Calculated properties

elementary step Si3H8* → SiH3SiH2* + SiH3* on the Si-terminated tetragonal MoSi2(112) slab bearing 1.8 C6H6 species per nm², in-plane cell area 1.65 nm² by rev-vdW-DF2 (remark: this method missed its lab check on clean surfaces' barriers; only an estimate, as no saddle converged) => intrinsic activation energy of the surface step, from the adsorbed reactant 0.88 eV, transition-state energy relative to the gas-phase reactant 0.19 eV
CH4* → CH3* + H* on Rh(100) by optB88-vdW//rev-vdW-DF2 (remark: the same calculation in rev-vdW-DF2 missed its lab check) => intrinsic activation energy of the surface step, from the adsorbed reactant 0.56 eV, transition-state energy relative to the gas-phase reactant 0.37 eV
the reaction RuF5* → RuF4* + F* on Al-terminated RuAl(100) precovered with 4.7 C2H5 per nm², 1.07 nm² cell by rev-vdW-DF2 (remark: this method missed its lab check on clean surfaces' barriers; the layer rearranges into a higher form than its reference, and a lower one may exist; it may split as it lands) => intrinsic activation energy of the surface step, from the adsorbed reactant 0.85 eV
reaction Cu(P(CH3)3)(Cp)* → Cu(Cp)* + P(CH3)3* on Al-terminated θ-CuAl2(001) precovered with 6.0 C2H5 per nm², in-plane cell area 1.83 nm² by optB88-vdW//rev-vdW-DF2 (remark: the same calculation in rev-vdW-DF2 missed its lab check on clean surfaces' barriers; the surface itself rearranges; it may split as it lands; the layer rearranges into a higher form than its reference, and a lower one may exist; the search may have missed a lower arrangement of the layer; getting through the layer probably has a higher barrier) => intrinsic activation energy of the surface step, from the adsorbed reactant 1.77 eV
SiH3SiH2SiH2–H bond-breaking step Si3H8* → SiH3SiH2SiH2* + H* on Si-terminated NiSi2(111) with 5.2 CH2CHCH2 nm⁻² preadsorbed, in-plane cell area 1.15 nm² by optB88-vdW//rev-vdW-DF2 (remark: the same calculation in rev-vdW-DF2 missed its lab check on clean surfaces' barriers; the surface itself rearranges; the layer has a lower arrangement that the search missed; the search may have missed a lower arrangement of the layer; the barrier may be too low, as DFT didn't follow the whole path) => intrinsic activation energy of the surface step, from the adsorbed reactant 2.15 eV, E_TS − E(separately adsorbed products) 2.21 eV
reaction Al(C2H5)* → Al* + C2H5* on Al/Cu-terminated η2-CuAl(001) (axes b < c < a) by optB88-vdW//rev-vdW-DF2 (remark: the same calculation in rev-vdW-DF2 missed its lab check) => intrinsic activation energy of the surface step, from the adsorbed reactant 0.32 eV
the reaction Co(CO)3(NO)* → Co(CO)3* + NO* on Si-terminated CoSi2(111) precovered with 8.1 Cl per nm², 1.12 nm² cell by optB88-vdW//rev-vdW-DF2 (remark: the same calculation in rev-vdW-DF2 missed its lab check on clean surfaces' barriers; the surface itself rearranges; only an estimate, as no saddle converged) => intrinsic activation energy of the surface step, from the adsorbed reactant 2.41 eV, transition-state energy relative to the gas-phase reactant 1.98 eV
SiH2Cl2* dissociation to SiH2Cl* and Cl* on the Co/Si-terminated CoSi(100) surface with 13.7 preadsorbed Si atoms per nm², in-plane cell area 1.17 nm² by RPBE//rev-vdW-DF2 (remark: the reactant is unbound in this method, so this means little) => intrinsic activation energy of the surface step, from the adsorbed reactant 0.76 eV
the reaction SiH2Cl2* → SiHCl2* + H* on Ni/Si-terminated NiSi(111) precovered with 1.7 CH2CHCH2 per nm², 1.16 nm² cell by optB88-vdW//rev-vdW-DF2 (remark: the same calculation in rev-vdW-DF2 missed its lab check on clean surfaces' barriers; the saddle is mainly another motion than the bond's breaking) => intrinsic activation energy of the surface step, from the adsorbed reactant 0.24 eV, E_TS − E(separately adsorbed products) 1.52 eV, transition-state energy relative to the gas-phase reactant -0.29 eV, ΔE_a,app (covered − clean), with gas-phase reference states -0.07 eV
reaction chd* → cyclo[CH2CHCHCHCHCH]* + H* on Ru(0001) precovered with 1.3 hfac per nm², 1.59 nm² cell, chd: 1,3-cyclohexadiene, hfac: hexafluoroacetylacetonate by RPBE//rev-vdW-DF2 => intrinsic activation energy of the surface step, from the adsorbed reactant 0.09 eV
reaction ZrF2* → ZrF* + F* on Al-terminated D023-ZrAl3(110) by optB88-vdW//rev-vdW-DF2 (remark: the same calculation in rev-vdW-DF2 missed its lab check; the saddle has no imaginary mode on a rigid slab) => intrinsic activation energy of the surface step, from the adsorbed reactant 0.88 eV
the reaction SiH2I2* → SiHI2* + H* on Si-terminated PtSi(011) (axes b < a < c) precovered with 3.8 CH2CHCH2 per nm², 1.58 nm² cell by RPBE//rev-vdW-DF2 (remark: the barrier may be too high, as the path starts above the reactants' lowest state; the layer rearranges into a higher form than its reference, and a lower one may exist; the reactant is unbound in this method, so this means little) => intrinsic activation energy of the surface step, from the adsorbed reactant 1.22 eV
CHC(O)CCHO* → CC(O)CCHO* + H* on Ir(100) by r2SCAN+rVV10//rev-vdW-DF2 (remark: the same calculation in rev-vdW-DF2 missed its lab check) => intrinsic activation energy of the surface step, from the adsorbed reactant 1.02 eV
HI* → H* + I* on CH2CHCH2-precovered Mo(110) (2.7 CH2CHCH2/nm²), in-plane cell area 1.12 nm² by rev-vdW-DF2 (remark: this method missed its lab check on clean surfaces' barriers) => intrinsic activation energy of the surface step, from the adsorbed reactant 0.32 eV, E_TS − E(separately adsorbed products) 2.76 eV
*Hf(NH3)Cl → *Hf(NH2)Cl + *H on the Hf/N-terminated HfN(100) facet by r2SCAN+rVV10//rev-vdW-DF2 (remark: the same calculation in rev-vdW-DF2 missed its lab check; the barrier may be too low, as DFT didn't follow the whole path) => intrinsic activation energy of the surface step, from the adsorbed reactant 0.37 eV
reaction ScCp2Cl* → Sc(cyclo[CCHCHCHCH])CpCl* + H* on Al/Sc-terminated Al3Sc(111) precovered with 3.4 CH3CH(CH2)CH3 per nm², in-plane cell area 2.03 nm² by RPBE//rev-vdW-DF2 (remark: the reactant is unbound in this method, so this means little) => intrinsic activation energy of the surface step, from the adsorbed reactant 2.58 eV